Calculated properties

[HSE06 (partly with r2SCAN force constants) + T-matrix and Boltzmann transport] alpha-Al2O3 (space group R-3c), interstitial P, charge -1, no free-carrier scattering, 1e20 defects/cm³ (remark: the same calculation in r2SCAN missed its lab check on dopants that give free carriers; the defect's scattering is probably a little low): mean phonon-defect scattering rate (2 THz) = 4.8 ns⁻¹, mean phonon-defect scattering rate (3 THz) = 40 ns⁻¹, mean phonon-defect scattering rate (4 THz) = 400 ns⁻¹, mean phonon-defect scattering rate (6 THz) = 290 ns⁻¹, mean phonon-defect scattering rate (8 THz) = 250 ns⁻¹, mean phonon-defect scattering rate (12 THz) = 270 ns⁻¹
[DFT-r2SCAN] Rh atom dissolved interstitially in amorphous As2Se3, charge q = +2, E_F − E_VBM = E_g/2, mean of the per-cell minimum-energy sites (remark: not checked against measurements; a learned potential made the glass; the guest binds to a flaw of the glass in some cells; charge or spin leaves the guest in some cells): solution energy (against bulk Rh) = 0.42 eV, solution energy (against a free Rh atom) = -4.99 eV
[r2SCAN+rVV10] Si(100)-(2×1)-H with singly H-terminated dimer atoms, reaction Si-H* + Mn(EtCp)2 → Si-Mn(EtCp)* + EtCpH (ligand exchange on a hydrogen-ended surface), 1.18 nm² simulation cell (remark: not checked against measurements; a higher saddle may lie on the way; a spin crossing wasn't calculated; its electronic state is in doubt; the path was followed in a higher electronic state; the saddle covers only a later part of the step): activation barrier (from the adsorbed state) = 1.26 eV, overall barrier (largest rise from any state to a later one, desorption included) = 1.26 eV
[DFT-HSE06] baddeleyite-type HfO2, S–Ba defect pair (S_O–Ba_Hf), charge +1, spin 1/2, on the O site with 3 Hf at a mean 2.08 Å, about C1 symmetry, nucleus: O with 3 Hf at 2.04 to 2.13 Å, 2.46 Å from the atom with the most spin (remark: this charge is never the stable one): principal ¹⁷O hyperfine value (smallest in size) = -14.3 MHz, principal ¹⁷O hyperfine value (middle in size) = -14.4 MHz, principal ¹⁷O hyperfine value (largest in size) = -61.2 MHz, core-polarization part of the isotropic ¹⁷O hyperfine coupling = 12.8 MHz
[PBEsol on r2SCAN geometries] NbSi2 (space group P6_222), Li diffusing by the vacancy mechanism, substituting for Si, as a complex with a vacant Si site (remark: not checked against measurements): solute-vacancy binding energy (positive if they attract) = 0.04 eV
[LAK on r2SCAN geometries] amorphous Ga-Zn-O with Ga:Zn = 1:5, O atom (bonded to 1 Ga and 2 Zn; 1.73 Å from the defect) at interstitial H (charge -1; as a hydroxyl; nearest metals Zn at 2.3 Å, Zn at 2.3 Å, Ga at 2.4 Å, Zn at 2.4 Å and Zn at 2.6 Å) (remark: such values missed their lab check; a learned potential made the glass; it may ionize in a larger cell; metals trap two of the electrons, and in HSE06 such forms are almost never as stable as charge +1): quadrupole coupling C_Q of ¹⁷O = 3.90 MHz
[harmonic transition-state theory on r2SCAN+rVV10//rev-vdW-DF2] reaction Rh(CH2CHCHCH2)(Cp)* → Rh(cyclo[CCHCHCHCH])(CH2CHCHCH2)* + H* on Rh(211) precovered with 1.7 (Cp) per nm², periodic surface cell of 1.78 square nanometres (remark: the same calculation in rev-vdW-DF2 missed its lab check on clean surfaces' barriers; the layer rearranges into a higher form than its reference, and a lower one may exist; the search may have missed a lower arrangement of the layer; the slab's lower magnetic state isn't used; may be too fast, as any rise to the separated fragments isn't counted): log10 of the forward rate constant in s⁻¹ (200 °C) = 9.5, log10 of the forward rate constant in s⁻¹ (300 °C) = 10.1, log10 of the forward rate constant in s⁻¹ (400 °C) = 10.6, log10 of the reaction probability per collision from the gas (300 °C, if the layer doesn't block it) = 0.0
[DFT-r2SCAN] cuprite (Cu2O), diffusion of interstitial P, path: the lowest for long-range travel, charge +1 (remark: a rival form or path lies close; not checked against measurements): migration volume (positive if pressure raises the barrier) = -6.5 Å³, slope of the migration barrier with tensile biaxial strain in the (001) plane (minimum over orientations) = -11 meV/%, slope of the migration barrier with tensile biaxial strain in the (001) plane (maximum over orientations) = 41 meV/%, slope of the migration barrier with tensile strain under uniaxial stress along [110] (minimum over orientations) = -23 meV/%, slope of the migration barrier with tensile strain under uniaxial stress along [110] (maximum over orientations) = 27 meV/%
[r2SCAN+rVV10] Cl_Se–V_Se complex with both defects in the same Se plane of free-standing monolayer 2H-MoSe2 (remark: such values missed their lab check): transition level above valence band (+1/0) = 0.49 eV, transition level below conduction band (+1/0) = 1.08 eV, transition level relative to the vacuum level (+1/0) = -5.09 eV, transition level above valence band (0/-1) = 1.47 eV, transition level below conduction band (0/-1) = 0.10 eV, transition level relative to the vacuum level (0/-1) = -4.11 eV
[HSE06 ΔSCF on r2SCAN geometries] B1 MgO, Ag replacing Mg (Ag_Mg), charge -1, atom: Mg with 6 O at 1.95 to 2.12 Å, 4.3 Å from the defect (remark: such values missed their lab check, which had only other elements; the frozen core may make Mg's shifts 10 to 20% too large): core-level Mg 2p binding-energy shift (relative to the perfect crystal) = -0.68 eV
[binary-encounter-Bethe (BEB) theory on G0W0 levels//ωB97X-D3(BJ)] gaseous GeCl3, name: trichlorogermyl radical (remark: not checked against measurements): total electron-impact ionization cross section at 70 eV = 13.3 Å², total electron-impact ionization cross section at 100 eV = 12.6 Å², total electron-impact ionization cross section at 200 eV = 9.59 Å², total electron-impact ionization cross section at 500 eV = 5.42 Å², total electron-impact ionization cross section at 1000 eV = 3.23 Å²
[DD-PBE0 + transition-state theory with r2SCAN prefactors] interstitial H in amorphous Ga2O3, mean over samples (remark: a learned potential made the glass; the activation energy is too high, to judge by measurements): log10 of the defect's diffusivity in cm²/s (charge +1, at 100 °C) = -18.8, log10 of the defect's diffusivity in cm²/s (charge +1, at 200 °C) = -15.1, log10 of the defect's diffusivity in cm²/s (charge +1, at 300 °C) = -12.7, log10 of the defect's diffusivity in cm²/s (charge +1, at 400 °C) = -11.1
[binary-encounter-Bethe (BEB) theory on G0W0 levels//ωB97X-D3(BJ)] gaseous OF2, name: oxygen difluoride (remark: not checked against measurements): total electron-impact ionization cross section at 200 eV = 3.79 Å², total electron-impact ionization cross section at 500 eV = 2.56 Å², total electron-impact ionization cross section at 1000 eV = 1.64 Å²
[r2SCAN+rVV10] amorphous SiO2 surface model (OH coverage = 4.1 nm⁻²), band of the twist of CH2 bonded to C and N (mixed with the wag of CH2 bonded to C and N; the higher in wavenumber of 2 such; one mode per cell) at the reacting site before the step (O)2Hf(NEtMe)2* + H2O → (O)2Hf(NEtMe)(OH)* + HNEtMe (earlier: Hf(NEtMe)4 binds at O-H and loses NEtMe as HNEtMe, then the grafted group loses NEtMe as HNEtMe to another O-H), slab model with a cell area of 1.5 nm² (remark: one small patch, and a learned potential made the glass): share of the named motion in the band = 54 %
[DFT-r2SCAN] cubic Y2O3, Si–Ge defect pair (Si_Y–Ge_Y), charge +2, C1 symmetry, local vibrational mode: the 3rd highest of 4 found about its light atoms: share of the mode's kinetic energy (on the defect's Si) = 0.41, share of the mode's kinetic energy (on an O 1.69 Å from the defect's Si, the highest in share of 3 such) = 0.29, share of the mode's kinetic energy (on an O 1.69 Å from the defect's Si, the 2nd highest in share of 3 such) = 0.12, share of the mode's kinetic energy (on an O 1.69 Å from the defect's Si, the 3rd highest in share of 3 such) = 0.08, angle of the motion from a ⟨100⟩ direction (for the defect's Si) = 17 degrees
[DFT-r2SCAN] antipolar o-Hf0.5Zr0.5O2 (Pbca) with uncompensated V_O on 3.12% of O sites, in-plane lattice fixed to the polar phase's (111) plane at +2% biaxial strain, most stable orientation of this phase, one Hf16Zr16O62 special quasirandom structure (remark: not checked against measurements): theoretical band gap (counting any defect levels) = 1.73 eV